Crystal, System, observed, Functional, Remark, Result
P41212 SiO2(001) on P42/nmc HfO2(001), -, -, r2SCAN+rVV10 with HSE06 band edges, -, ΔEv (film relative to the substrate) -0.65 eV; ΔEc (film relative to the substrate) 0.60 eV
orthorhombic TlF(100) deposited on orthorhombic TiP2S6(100), -, -, r2SCAN+rVV10 with HSE06 band edges, -, ΔEv (film relative to the substrate) 0.88 eV; ΔEc (film relative to the substrate) 2.05 eV
interface of β-(Al0.75Ga0.25)2O3 with β-AlGaO3 (substrate: β-Al0.75Ga1.25O3(010)), -, -, a dielectric-dependent hybrid with spin–orbit coupling, this method failed a lab check: barrier for holes, ΔEv (first layer relative to the second layer) -0.121 eV
monoclinic Li3TaO4(001) deposited on hexagonal InN(11-20), -, -, r2SCAN+rVV10 with HSE06 band edges, -, ΔEv (film relative to the substrate) -1.89 eV; ΔEc (film relative to the substrate) 3.58 eV
CuAl on InP(110), -, -, r2SCAN with HSE06 band edges, this method failed its lab check, n-type barrier height 0.24 eV; p-type barrier height 1.10 eV
interface of Zn0.5Mg0.5S0.5Te0.5 with Zn0.0625Mg0.9375S0.1875Se0.8125 (substrate: InP(001)), -, -, HSE06 with spin–orbit coupling, -, ΔEc (second layer relative to the first layer) -0.115 eV; ΔEv (first layer relative to the second layer) 1.109 eV; calculated band gap Eg of the first layer 2.483 eV; calculated band gap Eg of the second layer 3.477 eV
defect chalcopyrite ZnIn2Se4(100) deposited on tetragonal ThOS(001), -, -, r2SCAN+rVV10 with HSE06 band edges, -, ΔEv (film relative to the substrate) 0.40 eV; ΔEc (film relative to the substrate) 0.37 eV
tetragonal MgF2(110) grown on cubic BeSe(110), -, -, r2SCAN+rVV10, -, interfacial work of separation 0.89 J/m2; minimum interfacial distance 1.50 angstrom; interface dipole potential -0.41 eV
"Ge in place of Si at the interface of SiO2 on Si(001), abrupt model", 1.69×10¹⁴ per cm², -, r²SCAN, energies inside the oxide are probably several eV too high; an idealized interface; this method failed its lab check, "relative energy when substituting for Si in the bulk-like region of Si (main interface site = 0) 0.06 eV; substitutional dopant energy in the sixth silicon atomic layer from the interface, referenced to the primary interface site 0.06 eV; energy at the substitutional site in the third Si atomic layer relative to the main interface site 0.06 eV; site energy when replacing a host atom in the second silicon atomic layer, with the main interface site taken as zero 0.00 eV; substitutional impurity energy in the first atomic plane of silicon, referenced to the principal interfacial site 1.63 eV; energy change on moving the impurity from the main interface site to the O site in the bulk of SiO2 2.76 eV"
cubic BP(110) deposited on tetragonal NiF2(100), -, -, r2SCAN+rVV10 with HSE06 band edges, -, ΔEv (film relative to the substrate) 3.37 eV; ΔEc (film relative to the substrate) -0.67 eV
interface of InAs with AlSb (substrate: InAs0.8125Sb0.1875(001)), -, "the interface of AlSb with InAs: conduction band offset 1.35 eV (AlSb's edge is the higher, 300 K); the interface of InAs with AlSb: valence band offset 0.11 eV (AlSb's edge is the higher, 300 K)", HSE06 with spin–orbit coupling, -, ΔEc (second layer relative to the first layer) 1.471 eV; ΔEv (first layer relative to the second layer) -0.104 eV; calculated band gap Eg of the first layer 0.169 eV; calculated band gap Eg of the second layer 1.536 eV
TaN-terminated TaN(10−11) (tungsten carbide type) covered by CuZn(110), -, -, r2SCAN+rVV10, -, interfacial work of separation 2.37 J/m2; work of adhesion (limited to the metal's work of cohesion) 2.37 J/m2; Young's contact angle 62 deg; interface spacing 2.22 angstrom
Cu2Sb on β-Ga2O3(100), -, -, r²SCAN, -, interfacial energy 1.25 J/m2
monolayer MoSe2/Ti2CCl2, -, -, r2SCAN+rVV10 with HSE06 band edges, "this method failed a lab check: a barrier's change between two contacts, against spectra", n-type barrier height 0.914 eV; p-type barrier height 0.891 eV
TiC on InAlP2(001), -, -, r2SCAN with HSE06 band edges, this method failed a lab check: a barrier's change between two contacts on one III–V crystal; this method failed a lab check: a barrier's change between two nitrides or other such compounds on Si or Ge, n-type barrier height 0.90 eV; p-type barrier height 1.33 eV
Si3N4(10−10) (β-silicon nitride type) covered by NiAl(110), -, -, r2SCAN+rVV10, this method failed its lab check, interfacial work of separation 1.82 J/m2; work of adhesion (limited to the metal's work of cohesion) 1.82 J/m2; Young's contact angle 95 deg